formula; functional; remark; log10(k_des/s⁻¹) at 200 °C; log10(k_des/s⁻¹) at 300 °C; log10(k_des/s⁻¹) at 400 °C
MoF3 surface species on a Mo5Si3(110) slab with silicon termination; detailed balance with unit sticking on optB88-vdW//rev-vdW-DF2; the same calculation in rev-vdW-DF2 missed its lab check on binding energies; -16.2; -10.1; -6.0
N/Ti-terminated TiN(100) with adsorbed CH3NH2; detailed balance with unit sticking on rev-vdW-DF2; this method missed its lab check on binding energies; 6.7; 8.3; 9.5
SiH3F surface species on a CoSi2(111) slab with silicon termination; detailed balance with unit sticking on r2SCAN+rVV10//rev-vdW-DF2; the same calculation in rev-vdW-DF2 missed its lab check on binding energies; 12.5; 12.7; 12.9
AlCp adsorbed on Al/Sc-terminated Al3Sc(111); detailed balance with unit sticking on r2SCAN+rVV10//rev-vdW-DF2; the same calculation in rev-vdW-DF2 missed its lab check on binding energies; -5.7; -2.0; 0.5
SiH3OC(CH3)(CHC(CH3)(O)) on Rh(111); detailed balance with unit sticking on r2SCAN+rVV10//rev-vdW-DF2; "the same calculation in rev-vdW-DF2 missed its lab check on binding energies; a lower, chelated state may have been missed; some starts fell apart, so it may be short-lived; the slab's lower magnetic state isn't used"; -6.0; -1.7; 1.3
SiCl3N(CH3)2/TiSi2(021) adsorption system (C49 phase, Si outermost layer, axes ordered a < c < b); detailed balance with unit sticking on optB88-vdW//rev-vdW-DF2; the same calculation in rev-vdW-DF2 missed its lab check on binding energies; 9.8; 11.1; 11.9
atomic Br adsorbed on Mo/Si-terminated tetragonal MoSi2(110); detailed balance with unit sticking on optB88-vdW//rev-vdW-DF2; the same calculation in rev-vdW-DF2 missed its lab check on binding energies; -21.0; -14.9; -10.7
SiO surface species on an Al3Ta(110) slab with aluminum termination; detailed balance with unit sticking on rev-vdW-DF2; this method missed its lab check on binding energies; -6.4; -2.4; 0.3